Simulation summary

Ta3Se (space group No. 223) / MS-PBEl / volume 16.9 Å³/atom
ordered Na2AuP0.5Sb0.5 (space group No. 38) / HSE06 / volume 24.0 Å³/atom